Computed values

antipolar orthorhombic (Pbca) ZrO2 with Ce on 6.25% of the cation sites, clamped to the polar phase's (111) plane at +2% biaxial strain, in its own lowest orientation, one quasi-random Zr30Ce2O64 cell / LDA (remark: not checked against measurements) / shortest axis of the pseudocubic unit cell 5.072 angstrom / intermediate-length cell edge in the pseudocubic setting 5.091 angstrom / longest pseudocubic lattice parameter 5.263 angstrom
aluminum cluster (n = 3) on a bare TaN(100) substrate in the distorted cubic phase, most stable flat-lying geometry / PBEsol (remark: a soft, vacancy-free slab, unlike the real crystal) / minimum intra-cluster Al-Al bond length 2.98 angstrom / minimum distance to surface N atoms 1.94 angstrom / total Bader charge of the cluster 1.51 e / net spin magnetization of the cluster by Hirshfeld partitioning 0.0 Bohr magnetons / adhesion energy relative to the free cluster frozen in its supported geometry (positive = bound) 7.53 eV
reaction AlH3(N(CH3)3)* → AlH2(N(CH3)3)* + H* on Al-terminated RuAl(100) precovered with 22.3 Ru per nm², 1.07 nm² surface supercell / r²SCAN+rVV10//rev-vdW-DF2 (remark: the same calculation in rev-vdW-DF2 missed its lab check on clean surfaces' barriers; a bond is so stretched that an adsorbate may be little more than its pieces; the program warned about an electronic state; a pose with a barely broken bond is lower; an adsorbed state may be short-lived; it may split as it lands; may include the slab's own magnetism; the layer is metastable) / activation barrier relative to the adsorbed reactant 0.45 eV
overlayer of CHC on Si-terminated MnP-type RhSi(011) (axes b < a < c), 1.58 nm² surface supercell / optB88-vdW//rev-vdW-DF2 (remark: not checked against measurements; the surface itself rearranges; at best metastable in rev-vdW-DF2) / average formation energy per adsorbate at a coverage of 12.6 nm⁻², relative to gas-phase CH4 and H2 4.25 eV
bare TiN(100), reaction MoOF4 → MoOF3* + F* at a full inhibitor layer of aniline (bound by aniline → C6H6N* + ½ H2; 4.5 per nm²), 1.78 nm² cell / r²SCAN+rVV10 (remark: not checked against measurements; the inhibitors move aside, over an unknown barrier; the top may be a constrained point on the way into the layer) / ETS relative to the separated reactants 0.35 eV / increase in TS energy caused by the inhibitor, relative to the uninhibited surface, each at its best site 4.41 eV
a-SiO2 terminated by OH at an areal density of 4.1 nm⁻², loss peak (mostly the rock of CH2 bonded to C and N) in the infrared difference spectrum (after less before, reacting groups only, field normal to the surface, 20 cm-1 line width) of the step O-H* + O-Hf(NEtMe)3* → (O)2Hf(NEtMe)2* + HNEtMe (earlier: Hf(NEtMe)4 binds at O-H and loses NEtMe as HNEtMe), 1.5 nm² supercell / r²SCAN+rVV10 (remark: not checked against measurements; one small patch, and a learned potential made the glass; the product may have lower forms) / lost infrared intensity, normalised to one cell and quoted for a single line of matching height 10 km/mol
bixbyite In2O3 (Ia-3), Ge on In's site next to N on O's site, charge +3, spin 1/2, on the In site with 6 O at a mean 2.19 Å, about C1 symmetry, nucleus: N with 1 O at 1.35 Å and 1 Ge at 1.87 Å, part of the defect and with the most spin / HSE06 (remark: the sign means little, as η is near 1) / e²Qq/h (¹⁴N) -4.07 MHz / EFG asymmetry parameter η 0.91
amorphous In-Zn oxide (In:Zn = 1:1), In atom (bonded to 5 O; 3.00 Å from the defect) at an O vacancy (charge 0; the missing O was bonded to 1 In and 3 Zn; nearest metals Zn at 1.5 Å, Zn at 1.7 Å, Zn at 1.7 Å, Zn at 2.7 Å and In at 3.0 Å) / r2SCAN (remark: not checked against measurements; a learned potential made the glass; it may ionize in a larger cell; includes a lasting rearrangement of the glass; with the core hole its sign may differ) / In 1s BE shift (initial state only) vs. mean In BE of the defect-free film 0.11 eV / initial-state In 1s core-level shift (CLS) from the same atom's binding energy in the pristine structure 0.04 eV